Simulation summary

crystal	case	functional	remark	result
amorphous Ir45Ta55 with one added Pt atom	initial guess: largest voids, structure relaxed, mean across sites	RPBE on r2SCAN geometries	the same calculation in r2SCAN missed its lab check; a learned potential made the glass; single hops understate the barrier to diffusion	min Em (single hop) 1.32 eV
bare Re(0001)	ordered monolayer of the carboxylic acid C9H18O2 (R-COOH → RCOO* + ½ H2, R = octyl), 3.81 molecules per nm², 1 per cell	rev-vdW-DF2	not checked against measurements	ΔE_rxn per molecule (vs uncoated surface + gas, negative if favourable) -2.05 eV; areal reaction energy ΔE/A (uncoated surface and gas as reference, ΔE < 0 favorable) -7.8 eV/nm²; work function Φ of the uncoated substrate 5.29 eV
single Ir atom adsorbed on Au(111) at a biaxial strain of −3%	-	transition-state theory on PBEsol with r2SCAN+rVV10's prefactor	not checked against measurements; functionals disagree on its spin	surface-diffusion hop rate per path, lowest-barrier direction, 25 °C 2.4e+10 s⁻¹; surface-diffusion hop rate per path, lowest-barrier direction, 100 °C 6.4e+10 s⁻¹
a Ga vacancy near the interface of pseudomorphic Al0.5Ga0.5N on GaN(0001)	1.6 Å into the Al0.5Ga0.5N from interface 1, the Ga face, (0001), of GaN against Al0.5Ga0.5N, at a site bonded to 4 N	hybrid DFT (HSE06)	one site in one model	total spin magnetization in charge state -1 2 Bohr magnetons; shortest N···N separation across the vacancy, charge state -1 3.42 Å; largest atomic Hirshfeld spin population, on N, charge state -1 0.72 Bohr magnetons